Sn2WCrS8, sheet, +1.5% biaxial strain in its plane | DFT (r2SCAN) (remark: doubtful) | work function Φ 4.0 eV
NbW3S8, two-dimensional (2D) nanosheet | DFT (PBEsol) | work function Φ 5.8 eV